DFT results

formula, symmetry, system, functional, mean reaction energy for full H2 release [eV per molecule], theoretical gravimetric H2 release capacity [%]
hexagonal K2CoH7, "P63mc, #186", species: H2, DFT (r2SCAN), 0.62, 4.89
NaAlH4, I41/a, -, DFT (r2SCAN), 0.62, 7.47